At the rev-vdW-DF2 level, a single Ni adatom on monolayer MoTe2 (remark: the same calculation in r2SCAN+rVV10 missed its lab check on barriers; the adatom is metastable, as it's lower once it enters or rearranges the surface; it may sink or react before it hops) shows an E_a for hopping along the fast-diffusion direction of 0.963 eV.
At the r2SCAN+rVV10 level, a single Pt adatom at an A step (with a square microfacet) of Rh(111) (remark: this method missed its lab check on metal adatoms; the slab's magnetism may be an artefact) shows an energy change on adsorbing a free atom at the step's foot (negative if bound) of -6.142 eV.
According to TASK, V_Ga near the Al2SiO5/GaN(0001) interface (6.1 Å into GaN from interface 1, Ga-face GaN (0001) / Al2SiO5, 4-fold N coordination) (remark: one site in one model; the defect moves or rebonds away from this site; not converged with the cell's size; the same calculation in HSE06 missed its lab check) has an ε(+3/0) − E_VBM, GaN of 0.17 eV.
At the ωB97M-V//ωB97X-D3(BJ) level, gaseous Nb(iPr)Cl4 (name: tetrachloro(isopropyl)niobium) shows a positive-ion energy change on relaxing from the neutral's geometry of -1.37 eV and an anion energy change on optimisation from the neutral molecule's geometry of -0.38 eV.
According to r2SCAN, Ar at the bcc Mo Σ9 (221)[1-10] symmetric tilt GB (most favorable segregation site, 1 solute per 0.89 nm²) has a minimum Ar-Mo distance from the solute of 2.82 angstrom, a Bader partial charge of the Ar impurity atom of -0.19 e and an atomic volume of the Ar solute (Voronoi) of 20.8 Å^3.
At the HSE06 on r2SCAN geometries level, an O atom (bonded to 4 Zn at 1.93 to 2.04 Å) in amorphous In-Zn oxide (In:Zn = 1:5) (defect-free, quenched sample 4) (remark: such values missed their lab check; a learned potential made the glass) shows a C_Q (e²qQ/h) of ¹⁷O of -2.37 MHz.
According to rev-vdW-DF2, O3 adsorbed on Ru(0001) precovered with 1.3 chd per nm² (1.59 nm² cell, chd: 1,3-cyclohexadiene) (remark: includes a transfer of charge that depends on the cell, and is probably overstated; an adsorbed state may be short-lived; only a state on top of the layer, and a chemisorbed one may have been missed; it may split as it lands; the search may have missed a lower arrangement of the layer) has a longest O-O bond length in the adsorbate of 1.33 angstrom.
According to RPBE ΔSCF on r2SCAN+rVV10 geometries, a C atom (bonded to H and 2 C, and to Ir of the surface) of intact adsorbed (1,5-cyclooctadiene)(ethylcyclopentadienyl)iridium on clean (111) surface of iridium (surface concentration Γ = 0.63 nm⁻²) (remark: not checked against measurements; partly dissociated, with a bond stretched by over 18%) has a core-level C 1s binding-energy shift (relative to C bonded to H, 2 C and Ir in gaseous Ir(EtCp)(cod), 1.44, 1.51 and 2.10 Å from its heavy neighbours, after adding the adsorbate-free surface's work function) of -0.25 eV.
At the r2SCAN ΔSCF level, an O atom (of a hydroxyl; neighbours Zn at 1.91 Å (which has 4 O), In at 2.30 Å (6 O); H at 0.976 Å; 0.98 Å from the defect) at interstitial H (charge +1; as a hydroxyl; nearest metals Zn at 2.4 Å, In at 2.6 Å, In at 2.8 Å, In at 2.9 Å and In at 3.0 Å) in amorphous InZnO_x (In/Zn = 2/1) (remark: a learned potential made the glass; the structure isn't a minimum in HSE06; without the cell's charged background, about 0.2 eV higher per unit of positive charge) shows a XPS chemical shift ΔE_b of the O 1s level relative to its mean in the defect-free film of 1.27 eV.
According to HSE06, the Li-B pair (Li_Mg–B_Mg) in periclase (magnesia) (charge +1, spin 1/2, about Cs symmetry, nucleus: Mg with 6 O at 2.04 to 2.14 Å, 2.14 Å from the atom with the most spin, mean of 2 alike) (remark: HSE06, which gave the structure, may spread the hole too far; the isotropic part lacks core polarization) has a ²⁵Mg Fermi contact term a_iso of 2.21 MHz and an anisotropic ²⁵Mg hyperfine coupling constant b (A∥ = a + 2b) of -0.23 MHz.
According to r2SCAN ΔSCF on r2SCAN+rVV10 geometries, a surface F atom (bonded to C of the adsorbate; 0.3 Å above the adsorbate-free surface's top heavy atom) beside reacted CF2 (turned into CF3 (with F from the slab, on Si)) on α-cristobalite SiO2(101) at a surface fluorine coverage of 4.9 nm⁻² (surface concentration Γ = 0.61 nm⁻²) (remark: its lab check passed, but had no case like this; other products may be lower) has an E_B(F 1s) (adsorbate-free surface E_vac = 0, calibrated to one experimental line) of 693.62 eV.
According to HSE06 on r2SCAN+rVV10 geometries, the AbC BaC structure of the antiparallel (AP) bilayer with MgBr2 above SnSe2 (stacking order: bottom → top, anions: uppercase, in-plane lattices: strained to match) (remark: not checked against measurements) has a VBM energy at 0.25 of the Γ→M path referenced to the vacuum level above of -6.455 eV, a layer-projected weight of the valence band maximum (VBM) on layer 1 from the bottom of 100 %, a layer-projected weight of the valence band maximum (VBM) on layer 2 from the bottom of 0.00 %, a CBM energy at the M point referenced to the top-surface vacuum level of -4.989 eV, a wavefunction weight on layer 1 from the bottom at the conduction band edge E_c of 99 % and a wavefunction weight on layer 2 from the bottom at the conduction band edge E_c of 1 %.